## bare α-Al2O3(0001), F atom (bonded to Si, and to Al of the surface; F-Si 1.74 Å, F-surface Al 1.84 Å) of intact adsorbed SiF4, coverage 0.73 per nm²
r2SCAN on r2SCAN+rVV10 geometries results
remark: partly dissociated, with a bond stretched by over 18%; a bond of the surface opens
ground-state QTAIM charge of F: -0.87 e
Bader charge on F in the core-hole state, including the charge of the hole: -0.06 e
ΔN$_{Bader}$ of the adsorbate (core-hole state minus ground state, overestimates charge transfer): 0.15